- a free-standing (100) film of 6 cation layers cut from polar orthorhombic (Pca21) ZrO2, polar axis c, 1×2 cell, bare, doped with 1 La for Zr and 1 interstitial H per 51 Å² cell, dopants in the second cation layer: LDA on r²SCAN+rVV10 geometries (remark: the same calculation in r2SCAN+rVV10 missed its lab check; includes a move of the H to the surface) segregation energy E_seg relative to the centre of the film (negative if favourable) -0.887 eV per La
- t-HfO2 (101) slab in vacuum (P42/nmc, 6 cation layers), indexed on a 3.6 × 3.6 × 5.2 Å cell, 1×2 cell, bare, doped with 2 La for Hf and 1 O vacancy per 89 Å² cell, dopants in the second cation layer: one-shot HSE06 on r²SCAN+rVV10 orbitals and geometries (remark: the same calculation in r2SCAN+rVV10 missed its lab check; the doped film is only metastable; the doped film is only metastable with the dopants in the middle) segregation energy E_seg relative to the centre of the film (negative if favourable) -0.592 eV per La